First-principles data

* Nb4B2SnAs (space group P-6m2, hexagonal), (11-20) surface plane, 6.6 Å thick: HSE06 (remark: doubtful: it includes the strain energy of another functional's geometry) surface energy per unit area 2.7 J/m^2
* CsAlH2 (space group Cmcm), (100) surface, 14.8 Å film: vdW-DF (remark: doubtful: it includes the strain energy of another functional's geometry) surface energy per unit area 0.4 J/m^2
* Ag7In6 (space group R-3m, rhombohedral), (10-11) surface plane, 4.8 Å thick: MACE-MPA-0 (machine-learned potential) surface energy per unit area 0.5 J/m^2
* AlSnO3 (space group P-31m), (10-10) surface, 8.6 Å film: r2SCAN+D3(BJ)-ATM surface energy per unit area 1.3 J/m^2
* Ni3Cu4 (space group C2/m), (100) surface, 16.1 Å film: PET-OMat-S (machine-learned potential) surface energy per unit area 2.1 J/m^2
* GeSiCSn (space group Pmm2, orthorhombic), (100) surface plane, 5.4 Å thick: r2SCAN surface energy per unit area 0.9 J/m^2
* Ti4Ni2P3 (space group Amm2, orthorhombic), (010) surface plane, 10.7 Å thick: r2SCAN surface energy per unit area 2.2 J/m^2
* MgHfZrAg (space group P4mm, tetragonal), (110) surface plane, 11.1 Å thick: PBEsol surface energy per unit area 1.6 J/m^2
* Co2PdNi (space group P-6m2, hexagonal), (11-20) surface plane, 6.4 Å thick: PBEsol surface energy per unit area 2.3 J/m^2
* TiAl8 (space group I4/mmm, tetragonal), (001) surface plane, 7.8 Å thick: GAM (remark: doubtful: it includes the strain energy of another functional's geometry) surface energy per unit area 2.1 J/m^2
* NbFeNiGa (space group I-4m2), (100) surface, 7.7 Å film: HSE06 (remark: doubtful: it includes the strain energy of another functional's geometry) surface energy per unit area 2.7 J/m^2
* Ti3InAl2 (space group P4/mmm, tetragonal), (110) surface plane, 8.1 Å thick: r2SCAN surface energy per unit area 1.7 J/m^2
* NiBi2 (space group Pa-3), (110) surface, 9.2 Å film: rev-vdW-DF2 (remark: doubtful: it includes the strain energy of another functional's geometry) surface energy per unit area 0.7 J/m^2
* CaBiO2Cl (space group P21/m, monoclinic), (010) surface plane, 8.2 Å thick: PBEsol surface energy per unit area 0.6 J/m^2
* Pt2Cu (space group R-3m, rhombohedral), (0001) surface plane, 13.2 Å thick: PET-OMAD-S (machine-learned potential) surface energy per unit area 1.1 J/m^2
* YCu4 (space group I4/mmm), (001) surface, 6.7 Å film: PET-OMAD-S (machine-learned potential) surface energy per unit area 1.2 J/m^2
* TiPt2Zn2 (space group C2/m), (110) surface, 9.8 Å film: HSE06 (remark: doubtful: it includes the strain energy of another functional's geometry) surface energy per unit area 2.1 J/m^2
* V8Mo (space group I4/mmm, tetragonal), (101) surface plane, 5.6 Å thick: r2SCAN surface energy per unit area 2.9 J/m^2
* magnesium nitride (Mg3N2) (space group R-3c, rhombohedral), (11-20) surface plane, 8.1 Å thick: r2SCAN+D3(BJ) surface energy per unit area 2.0 J/m^2
* Sc4In2O (space group I4/mmm), (001) surface, 15.1 Å film: WC (remark: doubtful: it includes the strain energy of another functional's geometry) surface energy per unit area 0.8 J/m^2
* CdHgOSe (space group Pca21, orthorhombic), (100) surface plane, 10.0 Å thick: HSE06 (remark: doubtful: it includes the strain energy of another functional's geometry) surface energy per unit area 0.3 J/m^2
* WCr5 (space group C2/m, monoclinic), (100) surface plane, 8.6 Å thick: r2SCAN+rVV10 surface energy per unit area 4.1 J/m^2
* copper chromium disulfide (CuCrS2) (space group R3m, rhombohedral), (11-20) surface plane, 3.5 Å thick: SevenNet-l3i5 (machine-learned potential) surface energy per unit area 0.4 J/m^2
* Pd7Cu5 (space group C2/m), (100) surface, 3.6 Å film: MACE-MPA-0 (machine-learned potential) surface energy per unit area 1.5 J/m^2
* Y6MnSn2 (space group P-62m, hexagonal), (10-10) surface plane, 7.0 Å thick: optB88-vdW (remark: doubtful: it includes the strain energy of another functional's geometry) surface energy per unit area 1.2 J/m^2
* Au7Ag5 (space group C2/m, monoclinic), (010) surface plane, 8.6 Å thick: PBEsol surface energy per unit area 1.3 J/m^2
* Ga2Al2NP3 (space group P3m1), (11-20) surface, 7.3 Å film: PBEsol+D3 (remark: doubtful: it includes the strain energy of another functional's geometry) surface energy per unit area 0.7 J/m^2
* LiCrGe2O6 (space group C2/c, monoclinic), (001) surface plane, 10.2 Å thick: HSE06 surface energy per unit area 1.2 J/m^2
* Cd2ZnS3 (space group P63mc), (10-10) surface, 6.9 Å film: HSE06 surface energy per unit area 0.3 J/m^2
* Zr2Ni3Sn2 (space group R3m, rhombohedral), (11-20) surface plane, 10.9 Å thick: r2SCAN+rVV10 (remark: doubtful: it includes the strain energy of another functional's geometry) surface energy per unit area 2.0 J/m^2
* Nb5VW4 (space group P4/mmm, tetragonal), (101) surface plane, 9.4 Å thick: HISS (remark: doubtful: it includes the strain energy of another functional's geometry) surface energy per unit area 3.4 J/m^2
* Pd5Ag (space group Cmmm, orthorhombic), (010) surface plane, 17.6 Å thick: EAM (force field) surface energy per unit area 1.7 J/m^2